formula, space group, case, theory, lattice thermal conductivity within one 100 nm grain (a) [W/(m K)], lattice thermal conductivity within one 100 nm grain (b) [W/(m K)], lattice thermal conductivity within one 100 nm grain (c) [W/(m K)]
Ba3Co3(TeO6)(PO4)2, P321, at 300 K, r2SCAN+U, 0.99, 0.99, 1.7
MgP2, "Cmce, orthorhombic", at 600 K, r²SCAN, 1.8, 1.4, 1.6
Ca7H12Cl2, "P-6, hexagonal", at 300 K, r²SCAN, 4.0, 4.0, 7.8
SrCaMgAsP, "Cmc2_1, orthorhombic", at 600 K, r2SCAN+rVV10, 1.4, 0.90, 1.1
BaDy2CuO5, Pnma, at 300 K, r²SCAN, 2.8, 3.3, 2.4
SrMn(PO4)2, "P-3, trigonal", at 300 K, r2SCAN+U, 3.0, 3.0, 1.5
AlTe, C2/m, at 600 K, r2SCAN+rVV10, 0.64, 4.0, 0.84
Al3AsSe3, "Cm, monoclinic", at 600 K, r2SCAN+rVV10, 2.6, 5.5, 2.5
MnV2Se2S2, "C2/m, monoclinic", at 300 K, r²SCAN, 2.1, 4.0, 2.9
BeSO4, I-4, at 300 K, r²SCAN, 12, 12, 9.9
NaCu3F7, "C2/c, monoclinic", at 300 K, r²SCAN, 1.8, 1.1, 2.1
BaYInO4, "P2_1/c, monoclinic", at 300 K, r²SCAN, 2.3, 2.2, 2.4
KAs4O6Br, "P6/mmm, hexagonal", at 300 K, r2SCAN+rVV10, 4.6, 4.6, 0.54
Co2TeO6, "P4_2/mnm, tetragonal", at 300 K, r2SCAN+U, 19, 19, 26
AlSb, "P4_2/mnm, tetragonal", at 300 K, r2SCAN+rVV10, 7.2, 7.2, 10
Ca3GeN3, "R-3, rhombohedral", at 600 K, r²SCAN, 2.8, 2.8, 2.6
Lu4Zr3O12, "P-1, triclinic", at 600 K, r²SCAN, 2.0, 2.4, 2.0
inverse spinel NiFe2O4, "Imma, orthorhombic", at 600 K, r2SCAN+U, 7.7, 6.9, 6.8
ZnGaPS, "R3m, rhombohedral", at 300 K, r²SCAN, 10, 10, 8.3
Cu2AlCrO4, "P-3m1, trigonal", at 600 K, r2SCAN+U, 13, 13, 14
Sr3GeO5, "P4/ncc, tetragonal", at 600 K, r²SCAN, 1.4, 1.4, 1.3
Ba4Ta2WO12, R3m, at 300 K, r²SCAN, 2.8, 2.8, 1.5
Rb6OBr4, "R-3c, rhombohedral", at 300 K, r2SCAN+rVV10, 0.30, 0.30, 0.50
La7Mo7O30, "R-3, rhombohedral", at 600 K, r2SCAN+U, 1.2, 1.2, 1.5